DFT results

Within r²SCAN+SOC, a neutral zinc antisite on the antimony site (ZnSb) in Rh4Zn3Sb (I4/mmm) (32-atom simulation cell, with respect to the elemental phases) is found to have a defect formation enthalpy ΔHf of 0.13 eV.

Within PET-MAD-S 1.6 (machine-learned potential), a neutral Zn vacancy (site 1 of 3) in CdZn3S3Te (Cm) (32-atom cell, from the pure elements) is found to have a defect formation enthalpy ΔHf of 2.80 eV.

Within DFT-LDA, a neutral As vacancy in Al3AsSb2 (I-4m2) (54-atom cell, from the pure elements) (remark: doubtful: it includes the strain energy of another functional's geometry) is found to have a defect formation enthalpy ΔHf of 3.87 eV.

Within PBEsol+D3(BJ), a neutral arsenic vacancy defect (VAs) (next to 3 Cu) in Sr2AgCuAs2 (P-6m2) (24-atom simulation cell, with respect to the elemental phases) (remark: doubtful: it includes the strain energy of another functional's geometry) is found to have a defect formation enthalpy ΔHf of 3.87 eV.

Within rVV10, a neutral sulfur antisite on the nitrogen site (S_N) (site 2 of 3) in VS2N3Br2 (P-1) (32-atom simulation cell, with respect to the elemental phases) is found to have a defect formation enthalpy ΔHf of 0.16 eV.

A neutral copper vacancy defect (VCu) (10-fold site) in YNi4Cu8 (C2/m) (26-atom simulation cell, with respect to the elemental phases) was studied in hybrid DFT (HSE06) (remark: doubtful: it includes the strain energy of another functional's geometry), where its defect formation enthalpy ΔHf equals 1.17 eV.

Within rev-vdW-DF2, a neutral hafnium vacancy defect (VHf) (site 2 of 2) in BaHf4S8 (R-3m) (26-atom simulation cell, with respect to the elemental phases) is found to have a defect formation enthalpy ΔHf of 5.61 eV.

Within PET-OMat-S (machine-learned potential), a neutral arsenic antisite on the gallium site (AsGa) (site 1 of 4) in Ga2AlN2As (Pm) (24-atom simulation cell, with respect to the elemental phases) is found to have a defect formation enthalpy ΔHf of 2.35 eV.

Within PET-MAD-S 1.6 (machine-learned potential), a neutral nitrogen interstitial defect (N_i) in Ti3Mo2Al (P4/mmm) (24-atom simulation cell, with respect to the elemental phases) is found to have a defect formation enthalpy ΔHf of -1.78 eV.

Within MACE-MPA-0 (machine-learned potential), a neutral Al vacancy (site 2 of 2) in Co2NiCuAl4 (Amm2) (32-atom cell, from the pure elements) is found to have a defect formation enthalpy ΔHf of 2.40 eV.

Within BEEF-vdW, a neutral Sb-on-Pd antisite (next to 2 Mg, 7 Pd and 3 Sb) in MgPd4Sb (C2/m) (36-atom cell, from the pure elements) (remark: doubtful: it includes the strain energy of another functional's geometry) is found to have a defect formation enthalpy ΔHf of 1.29 eV.

A neutral osmium vacancy defect (VOs) in Cs2OsCl6 (Fm-3m) (36-atom simulation cell, with respect to the elemental phases) was studied in DFT (r2SCAN), where its defect formation enthalpy ΔHf equals 4.87 eV.

Within BLYP, a neutral Sn-on-Ga antisite (4-fold site) in Sr2Rh4Ga3Sn (P-4m2) (30-atom cell, from the pure elements) (remark: doubtful: it includes the strain energy of another functional's geometry) is found to have a defect formation enthalpy ΔHf of 0.82 eV.

A neutral copper interstitial defect (Cu_i) in RuAgBi2O6 (R3) (30-atom simulation cell, with respect to the elemental phases) was studied in hybrid DFT (HSE06) (remark: doubtful: it includes the strain energy of another functional's geometry), where its defect formation enthalpy ΔHf equals 0.71 eV.

A neutral cadmium vacancy defect (VCd) (site 1 of 3) in ordered CdSe0.6Te0.4 (I-4m2) (30-atom simulation cell, with respect to the elemental phases) was studied in BEEF-vdW (remark: doubtful: it includes the strain energy of another functional's geometry), where its defect formation enthalpy ΔHf equals 1.94 eV.

A neutral Sn-on-Pt antisite in Sn3Pt2S10 (P-3m1) (45-atom cell, from the pure elements) was studied in PET-OMat-S+D3(BJ) (machine-learned potential), where its defect formation enthalpy ΔHf equals -0.26 eV.